Simulation summary

compound & space group & case & functional & remark & result \\
\hline
Sn$_3$GeSi$_{10}$ & Cm & Bi on the Si site (site 9 of 10), 1 out of 50 & r2SCAN meta-GGA & - & density of states N(E) averaged over approximately E$_F$ ± 0.4 eV 0.121 states/eV per atom \\
AuNi$_4$Tm & F$\bar{4}$3m & Li on the Au site, 1 out of 4 & HSE06 hybrid DFT & doubtful: the cells may be in different spin or electronic states, so their differences needn't come from the stated change & density of states N(E) averaged over approximately E$_F$ ± 0.4 eV 0.415 states/eV per atom; spin polarization P close to the Fermi level -51.12 %; net spin magnetization integrated over the cell 13.96 μ_B; maximum local spin moment 1.870 μ_B \\
Y$_4$LaSe$_5$ & R$\bar{3}$m & neutral H in an interstitial position, cell size N$_{atoms}$ = 30 & BLYP & - & density of states N(E) averaged over approximately E$_F$ ± 0.4 eV 0.508 states/eV per atom \\
Ta2RuCo3Ni2 & Cmmm & - & DFT (PBEsol) & - & density of states N(E) averaged over approximately E$_F$ ± 0.4 eV 0.835 states/eV per atom; spin polarization P close to the Fermi level -21.60 %; Voigt–Reuss–Hill shear modulus 132.2 GPa; isotropic Young's modulus in the Voigt–Reuss–Hill (VRH) scheme 339.2 GPa; highest phonon frequency at q = 0 for the cell used in the calculation 283.8 cm-1; maximum local spin moment 0.572 μ_B \\
B5N4As & Imm2 & Zn substituting for B (next to 3 N), 1 in 25 & HISS & doubtful: the cell isn't fully relaxed & density of states N(E) averaged over approximately E$_F$ ± 0.4 eV 0.030 states/eV per atom \\
infinite-layer CuSrO$_2$ & P4/mmm & Sb on the Cu site, Sb doping level: 25% & r2SCAN meta-GGA & doubtful: the average over energy may be far from the value at the Fermi level itself, and can even change the other way & density of states N(E) averaged over approximately E$_F$ ± 0.4 eV 0.162 states/eV per atom \\
HfZr2TiTe8 & P2/m & - & rVV10 & - & density of states N(E) averaged over approximately E$_F$ ± 0.4 eV 0.416 states/eV per atom; Voigt–Reuss–Hill shear modulus 19.96 GPa; isotropic Young's modulus in the Voigt–Reuss–Hill (VRH) scheme 49.26 GPa; Poisson's ratio (Voigt–Reuss–Hill average) 0.234 \\
RuO$_2$ & Pa$\bar{3}$ & Y on the Ru site, 1 out of 8 & r2SCAN-L & - & density of states N(E) averaged over approximately E$_F$ ± 0.4 eV 0.607 states/eV per atom \\
Ga$_2$Ba$_3$ & P4/mbm & neutral native Ga interstitial, cell size N$_{atoms}$ = 30 & r2SCAN meta-GGA & - & density of states N(E) averaged over approximately E$_F$ ± 0.4 eV 1.031 states/eV per atom \\
Co$_4$Fe$_8$Si$_3$Ge & P$\bar{4}$3m & - & HSE06 hybrid DFT & - & density of states N(E) averaged over approximately E$_F$ ± 0.4 eV 0.346 states/eV per atom; spin polarization P close to the Fermi level -23.58 %; maximum local spin moment 3.120 μ_B \\
Ti$_3$HfC$_2$Si$_2$ & Pm & neutral Ti vacancy defect (site 3 of 3), cell size N$_{atoms}$ = 32 & TM & - & density of states N(E) averaged over approximately E$_F$ ± 0.4 eV 0.439 states/eV per atom \\
ZrHf$_3$Mg$_3$ & P6$_3$/m & neutral Hf vacancy defect, cell size N$_{atoms}$ = 28 & DFT (PBEsol) & - & density of states N(E) averaged over approximately E$_F$ ± 0.4 eV 0.886 states/eV per atom \\